DFT results

step Cu(CH<sub>3</sub>NC(CH<sub>3</sub>)NCH<sub>2</sub>)* → Cu* + CH<sub>3</sub>NC(CH<sub>3</sub>)NCH<sub>2</sub>* on the Al-terminated θ-CuAl<sub>2</sub>(001) surface
functional: optB88-vdW//rev-vdW-DF2
remark: the same calculation in rev-vdW-DF2 missed its lab check; no saddle, as the path falls straight to the products
peak energy of the proposed reaction pathway with respect to the adsorbed reactant: 0.11 eV